Compound  Space group  System  Functional  Remark  Result
Al5NiCoTa  Pmm2, no. 25  on the lattice of TaNbNiAl5  DFT (PBEsol)  -  elastic Debye temperature θ_D 417.1 K
Al2GaAs3  P3m1, no. 156  +3.6% biaxial strain in the (0001) plane, other dimensions held  DFT (PBEsol)  -  hole effective mass m_h* harmonically averaged over directions 0.127 mₑ; avg. in-plane stress (+ = tension) 5.415 GPa
V5Ti  Cmmm, no. 65  -  r2SCAN meta-GGA  -  elastic Debye temperature θ_D 333.4 K
HgB2C8N8  P-3m1, no. 164  -  MVS  doubtful  hole effective mass m_h* harmonically averaged over directions 2.941 mₑ
Co3Pt  Pm-3m, no. 221  -  DFT (PBEsol)  -  bulk modulus 236 GPa
Cd2Si2PAs3  P1, no. 1  P1 order with 58% unlike pairs  HSE06 hybrid DFT  -  calculated bandgap energy 0.2 eV
MnRuSi2  P21  -  DFT (PBEsol)  -  D_calc 7.300 g/cm³; mean NN distance 2.321 Å; unit-cell parameter a 4.580 Å; b 4.598 Å; c-axis lattice parameter 4.584 Å; conventional unit cell angle β 90.13 degrees
Li3SbSe4  I4/mmm, no. 139  -  r2SCAN meta-GGA  -  density of states within about 0.2 eV of the Fermi energy 0.635 states/eV per atom
C4H6N2Te3  P21/c, no. 14  -  HSE06+D3  -  calculated bandgap energy 2.2 eV
CoFeB2  Amm2, no. 38  +2% biaxial strain in the (100) plane  DFT (PBEsol)  doubtful  strain energy 6.764 meV/atom
Y3Ga3In2N8  P2/m  -  PET-OMAD-S+D3(BJ) (machine-learned potential)  -  volume 12 Å^3/atom
Pt5Co2Sn  I4/mmm  on the lattice of Ni5Co2Sn  HSE06 hybrid DFT  -  calculated bandgap energy 0.0 eV
AuAsS  Pca21, no. 29  +3% biaxial strain in the (001) plane  DFT-LDA  -  calculated minimum direct band gap 0.810 eV
MgHgGe2P4  I-4  -  DFT (PBEsol)  -  calculated bandgap energy 1.0 eV
ScV2B6  P6/mmm  P6/mmm order with 50% unlike pairs  AM05  -  volume 8 Å^3/atom
Sn2Zr2O  P4/mmm  -  r2SCAN meta-GGA  -  heat of formation -0.9 eV/atom
Ni3Co3GeSi5  Pmm2, no. 25  -1% biaxial strain in the (001) plane  PET-OMat-S (machine-learned potential)  -  volume 12 Å^3/atom
VNbLaSi2C  P4/mmm, no. 123  at 5 GPa  DFT (PBEsol)  -  ΔV/V -2.955 %
GaHf3C2  P63/mmc, no. 194  -  DFT (PBEsol)  -  density of states within about 0.4 eV of the Fermi energy 0.244 states/eV per atom
CoPt2  Immm  spins up-up-down-down  DFT-LDA  -  magnetic moment 0.0 μB/atom
In2PdAu3  P3m1, no. 156  -  HSE06 hybrid DFT  doubtful: it includes the strain energy of another functional's geometry  heat of formation -0.2 eV/atom
CuAsSe4  I41md  -  HSE06 hybrid DFT  doubtful: it includes the strain energy of another functional's geometry  relative energy vs. the C2/m polymorph 158.6 meV/atom
Ir4B  R-3m, no. 166  on the lattice of Pt4B  r2SCAN meta-GGA  -  density of states within about 0.2 eV of the Fermi energy 0.924 states/eV per atom
Al2PbCaO5  Cm, no. 8  -  DFT (PBEsol)  -  calculated bandgap energy 2.1 eV